First-principles data

Q: What does PBEsol ΔSCF on HSE06 geometries give for a Ga atom (bonded to 1 O at 1.82 Å and 3 As at 2.50 to 2.61 Å; bonded to the added O; 2.5 Å into the In0.5Ga0.5As from the interface) at an As dangling bond (backed by one As, one Ga and one In) with O in place of the As (charge -2; 1.6 Å into the In0.5Ga0.5As from the interface) in a stack of Al2O3 on As-terminated In0.5Ga0.5As(001) (remark: atoms' shifts narrowly missed their lab check; one small model of the interface; the alloy is an ordered stand-in; includes a wider rearrangement of the stack)?
A: The Ga 2p chemical shift relative to the same atom in the absence of the defect is -0.70 eV, the Ga 2p core-level shift in the initial-state approximation, with respect to the same atom in the absence of the defect is -0.98 eV and the ΔE$_B$^final(Ga 2p), screening term only, vs. the same atom without the defect is 0.28 eV.